Calculated properties

Q: What does r²SCAN+rVV10 give for RhTe$_{3}$ (P2$_{1}$/c, No. 14)?
A: The formation energy per atom is -0.34 eV atom⁻¹.

Task: estimate the GGA-PBE result for TaLaBa$_{2}$O$_{6}$ (C2/m, No. 12).
Answer: formation energy per atom -3.09 eV atom⁻¹

Q: What does vdW-DF-cx give for SnRaSe$_{2}$ (Pm, No. 6) (nonmagnetic calculation)?
A: The formation energy per atom is -1.22 eV atom⁻¹.

Task: estimate the r²SCAN+rVV10 result for NbCsI$_{3}$ (P-6m2, No. 187).
Answer: formation energy per atom -1.03 eV atom⁻¹

Q: What does r²SCAN give for AlMnB$_{4}$ (P6/mmm, No. 191)?
A: The formation energy per atom is -0.18 eV atom⁻¹.

Q: What does r²SCAN give for Ni$_{2}$BaSb$_{4}$ (I4/mmm, No. 139)?
A: The formation energy per atom is -0.35 eV atom⁻¹.

Task: estimate the r²SCAN+U result for V$_{2}$AlO$_{4}$ (I4$_{1}$/amd, No. 141).
Answer: formation energy per atom -2.77 eV atom⁻¹

Task: estimate the GGA-PBE result for CuAl2-type titanium dinitride.
Answer: formation energy per atom -0.73 eV atom⁻¹

Q: What does r²SCAN+rVV10 give for Gd$_{3}$NaAs$_{2}$S$_{2}$ (R-3m, No. 166)?
A: The formation energy per atom is -1.84 eV atom⁻¹.

Task: estimate the GGA-PBE result for CoTaB (P-62m, No. 189) (nonmagnetic calculation).
Answer: formation energy per atom -0.60 eV atom⁻¹

Task: estimate the r²SCAN+U result for lithium chromium titanate (Pmc2$_{1}$, No. 26).
Answer: formation energy per atom -2.78 eV atom⁻¹

Task: estimate the r²SCAN result for IrW$_{4}$B$_{4}$ (C2/m, No. 12).
Answer: formation energy per atom -0.33 eV atom⁻¹

Q: What does r²SCAN+rVV10 give for Bi$_{2}$LuO$_{4}$Br (P4/mmm, No. 123)?
A: The formation energy per atom is -2.21 eV atom⁻¹.

Q: What does r²SCAN give for VCaO$_{2}$ (R-3m, No. 166)?
A: The formation energy per atom is -2.72 eV atom⁻¹.

Task: estimate the r²SCAN result for LaRh3In2 (P6/mmm).
Answer: formation energy per atom -0.57 eV atom⁻¹

Q: What does r²SCAN give for Na$_{5}$C$_{3}$N$_{5}$ (I4mm, No. 107)?
A: The formation energy per atom is -0.54 eV atom⁻¹.

Q: What does r²SCAN give for Ba2Nb5O8 (P4/mmm)?
A: The formation energy per atom is -2.60 eV atom⁻¹.

Q: What does GGA-PBE give for diarsenic trioxide (P2$_{1}$/c, No. 14)?
A: The formation energy per atom is -1.19 eV atom⁻¹.
In the lab, As2O3 (octahedral, Fd-3m) shows a formation enthalpy of -154 kcal/mol (291 K).

Q: What does r²SCAN give for BaThO3 (Pnma)?
A: The formation energy per atom is -3.57 eV atom⁻¹.

Task: estimate the r²SCAN+U result for PbV$_{2}$O$_{10}$P$_{2}$ (P2$_{1}$/c, No. 14).
Answer: formation energy per atom -2.41 eV atom⁻¹

Q: What does r²SCAN give for Ba2FeSnO6 (I4mm)?
A: The formation energy per atom is -2.31 eV atom⁻¹.

Q: What does r²SCAN+rVV10 give for InScK$_{2}$Se$_{4}$ (P2/m, No. 10)?
A: The formation energy per atom is -1.45 eV atom⁻¹.

Q: What does GGA-PBE give for CuCa$_{4}$BN$_{4}$ (P4/mmm, No. 123)?
A: The formation energy per atom is -0.91 eV atom⁻¹.

Q: What does r²SCAN+U give for CrInCs$_{2}$Cl$_{6}$ (Cmmm, No. 65)?
A: The formation energy per atom is -1.74 eV atom⁻¹.